Compound	Symmetry	Functional	Lattice parameter a [Å]	experimental value
diamond-cubic Ge	Fd3̄m, cubic	BEEF-vdW	5.803	a = 5.657 Å (α, cF8, 298 K)